First-principles data

[r2SCAN] orthorhombic BaZn4O5 (Pmn21, orthorhombic): ΔEf = -1.79 eV/atom
[r²SCAN+U] tetragonal Y2CuO4 (I4/mmm, tetragonal): ΔEf = -3.02 eV/atom
[r²SCAN+U] monoclinic Mn3W2O8 (C2/c, monoclinic): ΔEf = -1.97 eV/atom
[r2SCAN] quartz-type aluminum arsenate: ΔEf = -2.17 eV/atom; vs expt.: formation enthalpy -1431.1 kJ/mol (298.15 K)